F2 Ge1 O4 V2 (space group No. 62), +1% isotropic strain within the (100) plane by PET-OMat-S (machine-learned potential) → strain energy per atom 1.117 meV per atom, average in-plane stress (tensile positive) 1.463 GPa
Ag2CuSn (space group P21/m), +1.5% biaxial strain in the (100) plane by PET-OMAD-S (machine-learned potential) → strain energy per atom 2.192 meV per atom, average in-plane stress (tensile positive) 1.206 GPa
Ge1 O8 Si3 (space group No. 65), +3% isotropic strain within the (010) plane by PBE → strain energy per atom 32.90 meV per atom, average in-plane stress (tensile positive) 19.50 GPa
B3 Co4 (space group No. 15), +1.5% isotropic strain within the (100) plane by MACE-MPA-0 (machine-learned potential) → strain energy per atom 5.409 meV per atom, average in-plane stress (tensile positive) 6.680 GPa
Hf2 Se6 Ti1, 2D form, uniaxially strained in-plane by -1%, normal to a shortest lattice vector by PBEsol → strain energy per atom 0.775 meV per atom, 2D uniaxial stress σ (positive in tension) -0.642 N/m
Al1 As5 Ga6 P2 (space group No. 160), uniaxial strain ε = +2% along [0001] by SevenNet-0 (machine-learned potential) → strain energy per atom 2.530 meV per atom, σ (uniaxial, tension positive) 1.794 GPa
Co1 Ru3 (space group No. 44), uniaxial strain ε = +3% along [010] by PBE+rVV10L (remark: doubtful) → strain energy per atom 16.51 meV per atom, σ (uniaxial, tension positive) 13.64 GPa
TaSb2VO10 (space group Amm2), +0.75% biaxial strain in the (010) plane by PBEsol → strain energy per atom 0.973 meV per atom, average in-plane stress (tensile positive) 1.607 GPa
alpha-GaN, -1.2% isotropic strain within the (11-20) plane by PBEsol → strain energy per atom 4.616 meV per atom
Al1 O3 Y1 (space group No. 167), +0.75% isotropic strain within the (0001) plane by PBEsol → strain energy per atom 1.577 meV per atom, average in-plane stress (tensile positive) 3.653 GPa
Cs1 F6 Rb1 Sn1 (space group No. 156), +1% isotropic strain within the (10-10) plane by PET-MAD-S 1.6 (machine-learned potential) → strain energy per atom 0.456 meV per atom, average in-plane stress (tensile positive) 0.431 GPa
In1 Na1 O1 (space group No. 123), -1.5% isotropic strain within the (001) plane by CHGNet 0.3.0 (machine-learned potential) → strain energy per atom 2.298 meV per atom, average in-plane stress (tensile positive) -0.523 GPa